Simulation summary

Sr₅CaO₆ (strontium calcium oxide) [C2/m] / r2SCAN shifted to the HSE06 gap / long-wavelength refractive index 1.82 / electronic dielectric constant 3.33 / refractive index n (λ = 589 nm) 1.86 / optical birefringence (λ → ∞) 0.001 / Δn at 589 nm 0.001 / Abbe coefficient 37
ordered Ga₀.₅Al₀.₅F₂ [C2/m] / r2SCAN+rVV10 shifted to the HSE06 gap / long-wavelength refractive index 1.66 / electronic dielectric constant 2.76 / refractive index n (λ = 589 nm) 1.70 / optical birefringence (λ → ∞) 0.070 / Δn at 589 nm 0.089 / Abbe coefficient 24
dittmarite-type NH₄NiPO₄·H₂O / r2SCAN+U+rVV10 / dE_g/dP 18.7 meV/GPa / theoretical dE_g/d ln V -1.14 eV / theoretical volume deformation potential of the minimum direct band gap -1.17 eV / fractional change in magnetic moment per fractional change in volume 0.00 / bulk modulus under hydrostatic loading 60.8 GPa
BCs₂H₄ [P2₁/m] / r2SCAN+rVV10 / unscreened Drude plasma frequency ħω_p 1.89 eV / minimum unscreened plasma energy over polarizations 0.22 eV / lowest-energy plasmon 1.65 eV / interband absorption onset energy 6.75 eV / width of the transparency window above the plasmon 5.10 eV / localised surface plasmon Q factor (−ε1/ε2) for 633 nm light 0.01
Cs₂RbRuO₄ (cesium rubidium ruthenium oxide) [C2] / r2SCAN / shortest Ru–O distance 1.82 angstrom / shortest Rb–O distance 2.75 angstrom / shortest Cs–O distance 2.93 angstrom
LiAg2(BF4)F2 [P1] / r2SCAN + spin-orbit coupling / spin-splitting energy ΔE (VB) 16 meV / spin-splitting parameter α of the valence band 0.13 eV Å / spin splitting of the conduction band 0.00 meV
intermetallic La₄YIn [P2₁/m] / r2SCAN / bulk elastic modulus 34 GPa
Ba₂ZnBiP (barium zinc bismuth phosphide) [P2₁/m] / r2SCAN+rVV10 / electron density-of-states effective mass 1.9 m0 / effective DOS Nc (T = 300 K) 6.3e+19 per cm³ / splitting between the lowest and second-lowest conduction bands 0.00 eV / hole effective mass 0.19 m0 / valence band DOS mass 0.37 m0 / valence band effective density of states Nv at 300 K 5.6e+18 per cm³
Ca₃MgN₂ (calcium magnesium nitride) [C2/m] / r2SCAN+rVV10 / Im ε_inter at ħω = 0.5 eV 17 / Im ε_inter at ħω = 0.75 eV 3.6 / Im ε_inter at ħω = 1 eV 1.3 / Im ε_inter at ħω = 1.25 eV 0.89 / Im ε_inter at ħω = 1.5 eV 0.82 / Im ε_inter at ħω = 2 eV 2.8
BaCoO₃ (barium cobalt oxide) [Cmcm] / r2SCAN+U / electron density-of-states effective mass 3.0 m0 / effective DOS Nc (T = 300 K) 1.3e+20 per cm³ / separation between the lowest conduction band and the next one of the same spin 0.54 eV / hole effective mass 9.8 m0 / valence band DOS mass 14 m0 / valence band effective density of states Nv at 300 K 1.4e+21 per cm³
intermetallic Zr₃Co₂RuGa₃ [P6̄2m] / r2SCAN / fractional change in magnetic moment per fractional change in volume 2.91 / bulk modulus under hydrostatic loading 150 GPa
Ca₂AgSb (calcium silver antimonide) [Fm3̄m] / r2SCAN+rVV10 / shortest Ca–Ag distance 3.24 angstrom / shortest Ca–Sb distance 3.24 angstrom
C8H18N2S [P-1] / HSE06 / theoretical direct gap Eg^dir 3.89 eV / theoretical Eg^SOC 3.89 eV
AsLa₄NSe₂ [P2/m] / r2SCAN+rVV10 / R at λ = 450 nm 25 % / R at λ = 550 nm 21 % / R at λ = 633 nm 13 % / R at λ = 650 nm 11 %
Hf3PdPt2ZnIn2 [Amm2] / r2SCAN / mean Bader atomic volume of hafnium 14.1 Å^3 / mean Bader atomic volume of palladium 20.1 Å^3 / mean Bader atomic volume of platinum 25.0 Å^3 / mean Bader atomic volume of zinc 14.3 Å^3 / mean Bader atomic volume of indium 19.3 Å^3
FP₂Sr₃ [C2/c] / r2SCAN+rVV10 / effective electron mass at 14° to the [101] direction 0.60 m0 / effective mass of electrons at an angle of 28° to the crystallographic a axis 2.4 m0 / electron m* (∥ b) 36 m0
LiO2 [P21/c] / r2SCAN / magnetization M 0.33 Bohr magnetons per atom
PaMoO₅ (protactinium molybdenum oxide) [C2/c] / r2SCAN / mh* (∥ b) 1.4 m0 / hole effective mass at 7 degrees from the crystallographic c direction 1.7 m0 / effective hole mass along a direction tilted 7° from the normal to the b–c plane 24 m0
intermetallic Sc₄Pd₂CuIn [R3̄m] / r2SCAN / unscreened Drude plasma frequency ħω_p 4.17 eV / minimum unscreened plasma energy over polarizations 4.09 eV / lowest-energy plasmon 12.49 eV / localised surface plasmon Q factor (−ε1/ε2) for 633 nm light 0.10 / absorptance averaged over the solar spectrum in the opaque limit 43 % / visible light transmittance of a 10 nm film 48 %
Ir₂Si₃ (iridium silicide) [P6₃/mmc] / r2SCAN / ΔEf -0.57 eV/atom
intermetallic MoNi [P2₁/m] / r2SCAN / unscreened Drude plasma frequency ħω_p 5.59 eV / minimum unscreened plasma energy over polarizations 4.07 eV / lowest-energy plasmon 15.49 eV / absorptance averaged over the solar spectrum in the opaque limit 35 % / visible light transmittance of a 10 nm film 12 % / hyperbolic spectral bandwidth Δ(ħω) 0.00 eV
Rb₃AgBe₂F₈ (rubidium silver beryllium fluoride) [P3̄m1] / r2SCAN / effective mass of electrons in the (001) plane 0.72 m0 / effective electron mass in the c direction 0.84 m0
Cs₃Tl₃CuBr₈ (cesium thallium copper bromide) [C2/m] / r2SCAN+rVV10 shifted to the HSE06 gap / theoretical energy difference ΔE (absorption onset minus band gap) 0.59 eV / photon energy hν at the 10 per micron onset of direct absorption 4.34 eV / α at 589 nm (direct transitions only) 1.9 per μm / theoretical maximum power conversion efficiency of a 0.5 μm thick solar cell from direct absorption 12.6 %
Zn₂PbAs₂ (zinc lead arsenide) [P3̄m1] / r2SCAN / ΔEf -0.20 eV/atom
Ca₃Mn₂O₁₄Si₄ [C2/c] / HSE06 / magnitude of the largest Mn magnetic moment within atomic spheres 3.32 Bohr magnetons
CeFO [P4/nmm] / r2SCAN+U / μ_0M_s 0.25 T
ScIrCl₆ (scandium iridium chloride) [C2] / r2SCAN+rVV10 / ΔEf -1.62 eV/atom
intermetallic Sc₂Bi [P4/nmm] / r2SCAN / per-atom electron population of the occupied Sc(3d) states 1.9 / occupied Sc 3d band center relative to the Fermi level -1.47 eV / per-atom electron population of the occupied Bi(6s) states 1.6 / occupied Bi 6s band center relative to the Fermi level -11.68 eV / per-atom electron population of the occupied Bi(6p) states 4.0 / occupied Bi 6p band center relative to the Fermi level -3.32 eV
PdIn₁₀S₁₀ (palladium indium sulfide) [Pbam] / r2SCAN+rVV10 / per-atom electron population of the occupied Pd(4d) states 9.2 / Pd 4d-band center vs. VBM (occupied states) -3.04 eV / per-atom electron population of the occupied In(5s) states 1.1 / In 5s-band center vs. VBM (occupied states) -4.77 eV / per-atom electron population of the occupied In(5p) states 1.5 / per-atom electron population of the occupied S(3p) states 4.6
CaPd6As4 [P-6m2] / r2SCAN / Ca 3d partial density of states at the Fermi level per eV per Ca atom 0.28 / Pd 4d partial density of states at the Fermi level per eV per Pd atom 0.41 / As 4s partial density of states at the Fermi level per eV per As atom 0.092 / As 4p partial density of states at the Fermi level per eV per As atom 0.56
TiFeRhGa [F-43m] / r2SCAN / per-atom electron population of the occupied Ti(3d) states 2.8 / occupied Ti 3d band center relative to the Fermi level -2.81 eV / per-atom electron population of the occupied Fe(3d) states 7.0 / occupied Fe 3d band center relative to the Fermi level -1.87 eV / per-atom electron population of the occupied Rh(4d) states 8.3 / occupied Rh 4d band center relative to the Fermi level -3.77 eV
Ti₃Al₄C₆ (titanium aluminum carbide) [R3̄m] / r2SCAN / shear modulus of elasticity 138 GPa / modulus of elasticity 338 GPa / Poisson's ratio σ 0.23 / ρ_calc 3.83 g cm⁻³ / bulk modulus under hydrostatic loading 207 GPa / universal anisotropic index 0.12